DFT results

Crystal & Space group & experimental value & Functional & Result \\
\hline
MgAl8V3O16 & #1 & - & r2SCAN+U & largest atom-resolved magnetic moment 2.14 μ_B; saturation magnetization 0.00 T; energy of the lowest non-ferromagnetic order relative to the ferromagnetic state -172 meV per magnetic atom \\
manganese monoarsenide & #225 & MnAs (P63/mmc): density = 6.18 g/cm³ & r2SCAN meta-GGA & ρ 6.04 g/cm3; formation energy ΔE_cp relative to the most competing phases 49 meV/atom; cohesive energy E_c 3.45 eV per atom; Fermi-level density of states 0.30 per eV per atom \\
BaPbHfTiO6 & #160 & - & r2SCAN meta-GGA & ρ 8.19 g/cm3; cohesive energy E_c 6.37 eV per atom \\
WRe4C3 & P-6m2 & - & DFT (PBEsol) & bulk modulus K 424 GPa \\